Calculated properties

harmonic transition-state theory on RPBE//rev-vdW-DF2 predicts that the dissociation of adsorbed H$_{2}$ into 2 adsorbed H on Al-terminated Al$_{3}$Ti(110) precovered with I at 8.6 atoms/nm² (periodic surface cell of 1.4 square nanometres) (remark: the surface itself rearranges; the layer rearranges into a lower form than its reference; the layer has a lower arrangement that the search missed; counts from the reactant's rearranged layer; the top may be too high, as its layer is in a higher form than the reactant's; the search may have missed a lower arrangement of the layer; may include a further rebuilding of the surface; a lower path may have been missed; DFT didn't follow the whole path) has a log10(k$_{1}$/s⁻¹), forward step, T = 200 °C of -6.9, a log10(k$_{1}$/s⁻¹), forward step, T = 300 °C of -4.0 and a log10(k$_{1}$/s⁻¹), forward step, T = 400 °C of -2.0.
harmonic transition-state theory on r²SCAN+rVV10//rev-vdW-DF2 gives CCCHCO(ads) → CCHCC(ads) + O(ads) on the Ir(100) surface (remark: the same calculation in rev-vdW-DF2 missed its lab check on barriers) a log10(k$_{1}$/s⁻¹), forward step, T = 200 °C of 0.2, a log10(k$_{1}$/s⁻¹), forward step, T = 300 °C of 2.3, a log10(k$_{1}$/s⁻¹), forward step, T = 400 °C of 3.8 and a log10 of the reverse rate coefficient in s⁻¹ per surface site at 300 °C, for unit coverages of the reacting species of 3.8.